Compound & System & Functional & Remark & Result \\
\hline
the reaction SiClF3* → SiF3* + Cl* on Ru/Si-terminated CsCl-type RuSi(110) & - & optB88-vdW//rev-vdW-DF2 & the same calculation in rev-vdW-DF2 missed its lab check & activation energy from the adsorbed reactant 0.64 eV; saddle-point energy with respect to the gaseous reactant 0.29 eV \\
conversion of surface-bound cyclo[CCCH$_2$CH$_2$CCHCH$_2$CH$_2$] to cyclo[CCCH$_2$CH$_2$CHCCH$_2$CH] by O adatoms, with OH* as co-product, on Ir(211) & - & RPBE//rev-vdW-DF2 & the barrier may be too low, as DFT didn't follow the whole path & E$_{act}$ vs. separately adsorbed reactants 2.57 eV \\
V_O defect in amorphous In-Ga-Zn oxide, In/Ga/Zn = 2/1/3 & 162-atom sample no. 6 & HSE06 + transition-state theory with r2SCAN prefactors & a learned potential made the glass; not checked against measurements & log10 of the effective defect diffusivity in cm²/s at 200 °C, Fermi level at the conduction band minimum, including trapping at charge 0 -15.2 \\
Hf$_{0.5}$Zr$_{0.5}$O$_2$:Sr (Pca2₁, 3.12% cation-site substitution, 1.56% of O sites vacant for charge balance) & (001) film at 0% biaxial strain, one quasi-random Zr16Hf15SrO63 cell & r2SCAN+rVV10 & not checked against measurements & mean static relative permittivity at constant strain 23.1; ε$_{zz}$^S (static, z along the film normal) 24.8; one third of the trace of the optical dielectric tensor 4.84; low-frequency dielectric constant along [100], the long axis, at constant strain 20.3; static relative permittivity ε$_r$ along the b axis at constant strain 24.3; static dielectric tensor component ε$_{33}$ at fixed strain, with 3 along the polar axis c 24.8 \\
the gas-phase dissociation SiMeBr2⁺ → SiBr2⁺ + CH3 & - & ωB97M-V//ωB97X-D3(BJ) & not checked against measurements & fragmentation energy at 0 K 4.17 eV \\
clean TiN(100) vs. a-SiO$_2$ with 4.1 OH/nm² & initial uptake of tricarbonyl(cycloheptatriene)molybdenum after the inhibitor butanethiol (100 Pa; a full layer wherever it stays), precursor at 10 Pa & transition-state theory on r2SCAN+rVV10 (no better than guessing on published processes) & this method missed its lab check on sticking probabilities; first steps on ideal surfaces, not a film's selectivity; one patch of a glass that a learned potential made; the slab has a lower form; this approach missed its lab check on selectivity; uptake on SiO2 may be too low; uptake on TiN(100) may be too low & log10 of the uptake rate ratio, TiN(100) versus SiO$_2$, 150 °C -57.8 \\
Si(100)-(2×1), with one H on each dimer atom & etch step (*Si)2(*SiH)SiH + HCl(g) → (*Si)2SiHCl + *SiH2 (HCl breaking the Si-Si dimer bond; doped with P; P in place of a subsurface Si, two bonds from the site), 1.18 nm² cell & HSE06-D3(BJ)//r2SCAN+rVV10 & its k-points omit Γ, so the gap may be too wide & computed electronic gap of the thin slab model at the TS geometry, counting surface states 1.13 eV \\
beta-Si$_3$N$_4$ & Si–O complex (Si$_{\mathrm{N}}$–O$_{\mathrm{N}}$), charge 0, on the N site with 3 Si at 1.73 to 1.74 Å & DFT (r2SCAN) & such values missed their lab check & initial-state N 1s core-level shift ΔE$_B$ with respect to the perfect crystal for the atom at 2.6 Å from the defect centre -0.31 eV; initial-state N 1s core-level shift ΔE$_B$ with respect to the perfect crystal for the atom at 2.7 Å from the defect centre 0.26 eV; initial-state N 1s core-level shift ΔE$_B$ with respect to the perfect crystal for the atom at 3.2 Å from the defect centre 0.27 eV; initial-state N 1s core-level binding-energy shift relative to the perfect crystal (single atom 3.3 Å from the defect center, lower value of the 2 inequivalent sites at that distance) -0.25 eV; initial-state chemical shift of the nitrogen 1s binding energy, referenced to the perfect lattice, for the atom with the higher value of 2 distinct kinds lying 3.3 Å from the centre of the defect -0.03 eV; initial-state N 1s core-level binding-energy shift relative to the perfect crystal (single atom 3.8 Å from the defect center, lower value of the 2 inequivalent sites at that distance) -0.25 eV \\
amorphous InGaZnO4 & O atom (bonded to 4 Zn; 3.55 Å from the defect) at interstitial H (charge -1; as a hydroxyl; nearest metals Zn at 2.5 Å, Zn at 2.6 Å, In at 2.6 Å, In at 2.8 Å and Ga at 2.9 Å) & LAK on r2SCAN geometries & such values missed their lab check; a learned potential made the glass; metals trap two of the electrons, and in HSE06 such forms are almost never as stable as charge +1; includes a lasting rearrangement of the glass & NQCC C_Q for ¹⁷O 2.47 MHz \\
gas-phase CoFCl$_2$ fragmenting into CoFCl and atomic chlorine & - & B2GP-PLYP-D3(BJ)//ωB97X-D3(BJ) & not checked against measurements & bond dissociation energy D_0 1.73 eV \\
gas-phase dissociative ionization e⁻ + 4-ClC6H4NH2 → C6H4Cl (SMILES Clc1cc[c]cc1) + NH2⁺ + 2 e⁻ & parent molecule: 4-chloroaniline & PBE0-D3(BJ)//ωB97X-D3(BJ) & - & thermochemical onset at 0 K 15.52 eV \\
the aqueous cleavage of the Si-Ge bond of Si(GeH3)2(OH)-GeH3 (a cluster model of SiGe) by F⁻ & 3 further explicit waters, etchant at 1 mol/L, associative path & LC-ωPBE-D3(BJ)/SMD//B3LYP-D4 & this method missed its lab check & reactant-complex free energy at 25 °C, referenced to the free reactants 22.9 kJ/mol; Gibbs free energy change at 25 °C from the separated reactants to transition state 1 (Si-F bond-forming step) 58.8 kJ/mol; Gibbs free energy of the first intermediate (adduct) relative to the separated reactants at 25 °C 45.8 kJ/mol; ΔG of the second intermediate vs. separated reactants (bond broken, new group bound to the center, 25 °C) 68.6 kJ/mol; Gibbs free energy change at 25 °C from the isolated reactants to the third transition state (transfer of hydrogen) 62.1 kJ/mol; free energy of the product complex with respect to the isolated reactants at 25 °C -26.9 kJ/mol \\
amorphous Ga2O3 & Ga atom (neighbours O at 1.81, 1.86, 1.93 and 1.98 Å; nearest metal Ga at 2.94 Å; 4.92 Å from the defect) at an O vacancy (charge +1; the missing O was bonded to 3 Ga; nearest metals Ga at 1.8 Å, Ga at 1.8 Å, Ga at 1.9 Å, Ga at 3.4 Å and Ga at 3.5 Å) & HSE06 on r2SCAN geometries & not checked against measurements; a learned potential made the glass; this method's Ga and In couplings were 30 to 70% too small in two measured radicals; the isotropic part lacks core polarization; this form is never the stable one in HSE06 & a$_{iso}$ for ⁶⁹Ga 35.0 MHz; ⁶⁹Ga principal hyperfine coupling (smallest in magnitude) 32.9 MHz; gallium-69 principal hyperfine parameter A of intermediate magnitude 33.1 MHz; ⁶⁹Ga HFC tensor principal value of greatest magnitude 39.2 MHz \\
gas-phase reaction MnEt(CO)5 → Mn(CO)5 + Et & - & a collision-limit estimate on r2SCAN-D4//PBE0-D3(BJ) & not checked against measurements & log10 k$_∞$ (s⁻¹), upper bound, 200 °C 2.6; log10 k$_∞$ (s⁻¹), upper bound, 300 °C 5.6; log10 k$_∞$ (s⁻¹), upper bound, 400 °C 7.7 \\
gas-phase reaction CoCl2(NH2Me) → CoCl2 + MeNH2 & - & a collision-limit estimate on ωB97M-V//PBE0-D3(BJ) & not checked against measurements & log10 k$_∞$ (s⁻¹), upper bound, 200 °C 4.1; log10 k$_∞$ (s⁻¹), upper bound, 300 °C 6.3; log10 k$_∞$ (s⁻¹), upper bound, 400 °C 7.8 \\
W_Cu defect 3.6 Å below the Cu(100) surface & - & BEEF-vdW on rescaled rev-vdW-DF2 geometries & the same calculation in rev-vdW-DF2 missed its lab check on pure metals & substitution energy of W for Cu relative to bulk W and bulk Cu 2.22 eV; segregation energy relative to the equivalent site 5.4 Å below the surface (negative if this site is favored) 0.09 eV \\